First-principles data

* LaN$_2$ (I4/mmm), $\mathrm{La_{i}}^{0}$ defect, La-rich environment, 24 atoms per supercell: DFT (LDA) (remark: doubtful: it includes the strain energy of another functional's geometry) formation energy E$_f$ 3.57 eV
* Zn$_6$Zr$_5$Y (Immm), $\mathrm{V_{Zr}}^{0}$ defect (site 1 of 3), 24-atom supercell, elemental reference states: r2SCAN+SOC (remark: doubtful: it includes the strain energy of another functional's geometry) formation energy E$_f$ 2.07 eV
* Fe$_2$Cu$_2$Sr$_3$As$_4$ (P$\bar{3}$m1), $\mathrm{V_{Cu}}^{0}$ defect, 33-atom supercell, elemental reference states: DFT-PBEsol formation energy E$_f$ 0.54 eV
* Y$_4$N$_2$STe$_2$ (C2/m), $\mathrm{H_{i}}^{0}$ defect, 27-atom supercell, elemental reference states: SevenNet-l3i5 (machine-learned potential) formation energy E$_f$ 0.22 eV
* indium monoarsenide, $\mathrm{V_{In}}^{0}$ defect, In-rich environment, 32 atoms per supercell: PET-OMat-S+D3(BJ) (machine-learned potential) formation energy E$_f$ 3.04 eV
* TaNb2VN4 (P-6m2), neutral Ta-on-V antisite, 32-atom cell, from the pure elements: vdW-DF3-opt2 formation energy E$_f$ -0.30 eV
* Al$_3$AuCa$_3$Ge$_2$ (P31m), $\mathrm{V_{Al}}^{0}$ defect, 27-atom supercell, elemental reference states: DFT-HSE06 (remark: doubtful: it includes the strain energy of another functional's geometry) formation energy E$_f$ 1.43 eV
* Ga$_4$InAu$_3$Ca$_2$ (P$\bar{4}$m2), $\mathrm{Ca_{Au}}^{0}$ defect (5-fold site), 30-atom supercell, elemental reference states: PET-OMat-S (machine-learned potential) formation energy E$_f$ 1.82 eV
* SnY$_8$Sb$_3$Te$_4$ (R$\bar{3}$m), $\mathrm{V_{Y}}^{0}$ defect (next to 3 Sb and 3 Te), 32-atom supercell, elemental reference states: DFT-r2SCAN formation energy E$_f$ 1.97 eV
* Al$_3$AgZr$_{12}$ (P4/mmm), $\mathrm{Ag_{Zr}}^{0}$ defect (site 2 of 5), 32-atom supercell, elemental reference states: DFT-PBEsol formation energy E$_f$ 0.39 eV
* LaRhSi2 (P21/m), neutral La vacancy, 32-atom cell, from the pure elements: DFT-HSE06 (remark: doubtful: it includes the strain energy of another functional's geometry) formation energy E$_f$ 4.10 eV
* AlGa$_5$N$_2$P$_4$ (Cm), $\mathrm{P_{Ga}}^{0}$ defect (site 1 of 5), 36-atom supercell, elemental reference states: DFT-HSE06 (remark: doubtful: it includes the strain energy of another functional's geometry) formation energy E$_f$ 3.05 eV